Calculated properties

According to r²SCAN, helium interstitial at the 90-degree Si-core basal-plane Shockley partial in hexagonal carborundum [P63mc] (4H polytype, Burgers vector 1/3⟨1-100⟩, line along ⟨11-20⟩, glide plane (0001), core structure: glide set, with the single-period reconstruction, one defect per 12.3 Å of line) (remark: this method missed its lab check in Si; the clean core has a lower form, which was corrected for) has a binding energy to the dislocation (positive if they attract, Fermi level 0.51 eV above the valence band) of 0.61 eV and a binding energy to the dislocation (positive if they attract, Fermi level 2.07 eV above the valence band) of 0.61 eV.